Crystal & Space group & Case & Functional & Remark & Result \\
\hline
WPt14Pd & P4/mmm & neutral Pd-on-Pt antisite (site 3 of 5), 32-atom cell & DFT-PBEsol & - & density of states within about 0.4 eV of the Fermi energy 1.209 states/eV per atom \\
tetragonal GaCa5Ge2 & I4/mcm, #140 & Si_Ge defect, substituted fraction x = 1/8 & MACE-MPA-0 (machine-learned potential) & - & substitution energy 0.29 eV \\
Mo2Ru5 & R-3m & (0001) surface, 15.5 Å film & DFT-PBEsol & - & work function φ 4.89 eV \\
monoclinic BiSn2SbSe5 & Cm, #8 & - & DFT-PBEsol & - & lowest zone-centre optic mode frequency (negative when imaginary) 28.84 cm-1 \\
tetragonal Zr2N2O & I4/mmm, #139 & Zr_i^{×} defect, 25-site supercell & r2SCAN+D3(BJ) & doubtful: the moment doesn't fit the electron count, so bands are partly filled on this k-mesh & net spin magnetic moment per cell 1.778 μB; maximum local spin moment 0.525 μB \\
KNa2Au3AsP & R3m & - & SG4 & - & compression modulus 34 GPa \\
CdAs2 & I4122 & Bi substituting for Cd, 1 in 8 & DFT (r2SCAN) & doubtful: the moment doesn't fit the electron count, so bands are partly filled on this k-mesh & net spin magnetic moment per cell 0.703 μB; maximum local spin moment 0.202 μB \\
Janus SnSSe & P3m1, #156 & - & r2SCAN+D3(BJ) & - & formation energy per atom -0.50 eV atom⁻¹ \\
trigonal In2Zn2Au4Ca3 & P-3m1, #164 & In_Zn^{×} defect, pure-element reservoirs, 33-atom supercell & hybrid DFT (HSE06) & doubtful: it includes the strain energy of another functional's geometry & ΔEf -0.15 eV \\
monoclinic calcium metatantalate(010) surface & C2/m, #12 & 5.7 Å slab & hybrid DFT (HSE06) & - & E_vac − E_VBM 7.38 eV \\
RbClF & I4/mmm & - & DFT (r2SCAN) & - & volume 24.7 Å3/atom \\
YScO3 & Pnma & (001) surface, 8.1 Å film & hybrid DFT (HSE06) & - & electron affinity (EA) 1.77 eV \\
cubic AlCuCoRu & F-43m, #216 & Ag_Ru defect, substituted fraction x = 1/8 & AM05 & doubtful: it includes the strain energy of another functional's geometry & substitution energy 0.07 eV \\
Pb2FeNbO6 & Fm-3m & - & DFT-PBEsol & - & formation energy per atom -1.71 eV atom⁻¹ \\
Te2As2S & R-3m & sheet, 3 layers & HSE06+D3 & - & E_vac − E_VBM 5.04 eV \\
Zr8ZnN4 & P-1 & neutral N vacancy, 26-atom cell & BLYP & - & density of states within about 0.4 eV of the Fermi energy 0.712 states/eV per atom \\
hexagonal AlCu3Ti2(10-10) surface & P6_3/mmc, #194 & 12.8 Å slab & hybrid DFT (HSE06) & - & calculated band gap 0.00 eV \\
cubic boron arsenide & F-43m, #216 & Pt_B defect, substituted fraction x = 1/27 & DFT-PBEsol & doubtful & substitution energy 2.22 eV \\
rhombohedral Al2Pt4YMg(11-20) surface & R-3m, #166 & 8.6 Å slab & DFT-PBEsol & - & calculated band gap 0.00 eV \\
Si13C & Imm2 & neutral Si interstitial, 28-atom cell & DFT (r2SCAN) & - & largest host-atom relaxation distance 1.046 angstrom \\
tetragonal AlLaCa2N & P4/mmm, #123 & Ca_La^{×} defect, pure-element reservoirs, 30-atom supercell & r2SCAN+SOC & - & ΔEf 0.60 eV \\
Ru6CoAg & P4/mmm & neutral Ag-on-Co antisite, 32-atom cell & DFT (r2SCAN) & - & average displacement of first-nearest-neighbor atoms away from the defect site 0.081 angstrom; largest host-atom relaxation distance 0.095 angstrom \\
monoclinic AuPtHf2(100) surface & P2_1/m, #11 & 10.2 Å slab & PET-OMAD-S (machine-learned potential) & - & surface energy γ 1.67 J/m² \\
tetragonal AgY4La & P4/mmm, #123 & Cu_Ag defect, substituted fraction x = 1/4 & PET-OMat-S (machine-learned potential) & - & substitution energy 0.27 eV \\
tetragonal NiMo4Ta5 & P4/mmm, #123 & - & DFT-PBEsol & - & density of states within about 0.2 eV of the Fermi energy 0.782 states/eV per atom; shear modulus (VRH average) 78.59 GPa; modulus of elasticity (Hill average) 212.5 GPa; C11 382.5 GPa; C12 183.1 GPa; C13 158.8 GPa \\
BaNi3P2 & C2/m & - & DFT-PBEsol & - & θD from the mean sound velocity 355.3 K \\
BaLaPd2As2 & P-3m1 & neutral Ba vacancy, 24-atom cell, from the pure elements & DFT-PBEsol & - & ΔEf 4.23 eV \\
orthorhombic PdRb2F2Cl2 & Pmm2, #25 & V_F^{×} defect, 28-site supercell & DD-r2SCANH & - & calculated E_LUMO − E_HOMO 4.722 eV; net spin magnetic moment per cell 1 μB; maximum local spin moment 0.686 μB \\
MnIr2Te6 & - & (010) film, roughly 8 angstroms thick, using the ordered phase's crystallographic axes, outermost iridium atoms replaced by rhodium & DFT (LDA) & - & work function φ 4.83 eV \\
vacancy-ordered double perovskite Cs2HfBr6 & Fm-3m & (111) surface, 6.2 Å film & DFT-PBEsol & - & electron affinity (EA) 2.92 eV \\
orthorhombic CuBa2F6 & Cmce, #64 & V_F^{×} defect (5-fold site), 36-site supercell & DFT-PBEsol & - & net spin magnetic moment per cell 3 μB; maximum local spin moment 0.606 μB \\
tetragonal Ni6SiS2 & I4mm, #107 & - & r2SCAN+rVV10 & - & density of states within about 0.4 eV of the Fermi energy 0.609 states/eV per atom \\